DFT results

Within RPBE, Mg diffusion along the Σ7(321)[-111] STGB in fcc Al (remark: the same calculation in r2SCAN missed its lab check) is found to have a segregation energy from the Al lattice interior, most stable bulk site as reference (negative = stable segregation) of -0.33 eV.